Compound	Symmetry	Method	Result
Ca-Ag-In compound Ca₃Ag₆In₅	Immm	DFT-r2SCAN	electrons per atom (filled shells, Ag 4d) 9.8; band centre from the Fermi level (filled shells, Ag 4d) -5.13 eV; electrons per atom (filled shells, In 5s) 1.4; band centre from the Fermi level (filled shells, In 5s) -5.74 eV; electrons per atom (filled shells, In 5p) 2.7; band centre from the Fermi level (filled shells, In 5p) -2.41 eV
Y-Ni-Sn compound Y₃Ni₂Sn₃	Cmcm	DFT-r2SCAN	electrons per atom (filled shells, Y 4d) 2.1; band centre from the Fermi level (filled shells, Y 4d) -2.22 eV; electrons per atom (filled shells, Ni 3d) 8.9; band centre from the Fermi level (filled shells, Ni 3d) -1.83 eV; electrons per atom (filled shells, Sn 5s) 1.4; band centre from the Fermi level (filled shells, Sn 5s) -7.84 eV
InTaO4	Pnc2	DFT-r2SCAN	mean Bader charge (In) 2.04 e; mean Bader charge (Ta) 3.03 e; mean Bader charge (O) -1.27 e
Ta2WFe	P4/mmm	DFT-r2SCAN	log moment slope with log volume 2.89; hydrostatic bulk modulus 222 GPa